Simulation summary

| Compound | Symmetry | Theory | Result |
|---|---|---|---|
| KCeSiS4 | P21 | r2SCAN+rVV10 | formation energy from the elements -1.66 eV atom⁻¹ |
| Ba3MgSn2 | Ibam | r2SCAN | electron density-of-states effective mass 0.42 m₀; effective DOS Nc (T = 300 K) 6.8e+18 cm^-3; energy of the next conduction band above the lowest one 0.31 eV; hole eff. mass 0.82 m₀; hole DOS mass mdh 1.0 m₀; effective valence band density of states (300 K) 2.6e+19 cm^-3 |
| Ti5Rh6Au | Immm | r2SCAN | position of the reflectivity dip 600 nm; reflectance at the dip 51 % |
| Bi2Cu2ZrO4Se2 | I4/mmm | r2SCAN | bulk modulus B0 114 GPa |
| UAl | Pmma | r2SCAN | magnitude of the U spin magnetic moment with spin-orbit coupling 0.69 Bohr magnetons |
| Zr2Pd4Al3 | C2/m | r2SCAN | absorption cross section per particle volume (C_abs/V) for a small sphere immersed in water, 400 to 700 nm 15 μm²/μm³; absorption cross section per particle volume (C_abs/V) for a small sphere immersed in water, 700 to 1350 nm 6.7 μm²/μm³ |
| CaAsO3 | P-1 | r2SCAN | elastic tensor component C44 24.7 GPa; elastic tensor component C55 37.7 GPa; elastic tensor component C66 26.7 GPa; elastic tensor component C14 10.6 GPa; elastic tensor component C15 19.4 GPa; elastic tensor component C16 9.8 GPa |
| C17H17NO | P21 | r2SCAN+rVV10 | Vzz(O) -13.5 ×10²¹ V/m²; EFG asymmetry parameter η at the O site 0.58; abs(CQ) for O 8.33 MHz; max. NQR freq. (O) 2.36 MHz; Vzz(N) -7.12 ×10²¹ V/m²; EFG asymmetry parameter η at the N site 0.42 |
| Ag2AuSiTe4 | I-42m | r2SCAN+rVV10 | elastic shear modulus 11.3 GPa; elastic modulus 31.8 GPa; negative ratio of transverse to axial strain 0.40; density 6.67 g/cm3; bulk modulus of elasticity 54.2 GPa; universal anisotropy factor AU 1.4 |
| Ca2MgPd3As4 | P-4m2 | r2SCAN | Pd 4d orbital occupancy per atom 9.3; band center ε_4d − EF of occupied Pd states -3.46 eV; As 4s orbital occupancy per atom 1.7; band center ε_4s − EF of occupied As states -11.26 eV; As 4p orbital occupancy per atom 4.0; band center ε_4p − EF of occupied As states -3.53 eV |
| C12H12N2O16Yb2 | P-1 | r2SCAN+rVV10 | elastic tensor component C45 -5.1 GPa; elastic tensor component C46 -17.3 GPa; elastic tensor component C56 -1.3 GPa |
| Pd2InSi | Pmmn | r2SCAN | bulk modulus B0 119 GPa |
| FeNiPt4 | Cmmm | r2SCAN | local magnetic moment on Fe 3.46 Bohr magnetons; local magnetic moment on Ni 1.04 Bohr magnetons |
| Ti2Pd8Ge | Immm | r2SCAN | shortest Pd–Ge distance 2.38 Å; shortest Ti–Pd distance 2.68 Å; Pd–Pd nearest-neighbor distance 2.69 Å |
| NaLi3TiS4 | P-43m | r2SCAN | energy offset between the first and second valence bands 0.00 eV |
| TlBiCu2Cl6 | R-3 | r2SCAN + spin-orbit coupling | electronic band gap at the r2SCAN+SOC level 1.32 eV |